[TASK on r²SCAN+rVV10 geometries] V-doped 2H-MoS2 (P63/mmc) with 3.12% of Mo sites substituted (5.8×10²⁰ cm⁻³), layered bulk, periodic dopants (q = 0), undoped r2SCAN+rVV10 cell, w/o SOC (remark: not checked against measurements): energy of the conduction valley at K relative to the valley between Γ and K (undoped host) = -0.072 eV, change on doping in the energy of the conduction valley at K relative to the valley between Γ and K = -0.012 eV
[TASK on r²SCAN+rVV10 geometries] Ge-doped 2H-MoS2 (P63/mmc) with 2.08% of S sites substituted (7.7×10²⁰ cm⁻³), layered bulk, periodic dopants (q = 0), undoped r2SCAN+rVV10 cell, w/o SOC (remark: not checked against measurements): energy of the conduction valley at K relative to the valley between Γ and K (undoped host) = -0.071 eV, change on doping in the energy of the conduction valley at K relative to the valley between Γ and K = 0.051 eV